{"formula": "amorphous InGaZnO₄ generated with a cooling rate of 270 K/ps", "case": "In atom (bonded to 5 O; to 6 O without the defect; 3.32 Å from the defect) at interstitial H (charge -1; as H on metal; nearest metals Zn at 1.6 Å, In at 1.8 Å, Zn at 3.0 Å, Ga at 3.2 Å and In at 3.3 Å)", "xc": "LAK on r²SCAN geometries", "remark": "such values missed their lab check, which had only other elements; a learned potential made the glass; usually not the lowest form at this charge; includes a lasting rearrangement of the glass", "quadrupole coupling C_Q of ¹¹⁵In [MHz]": 257}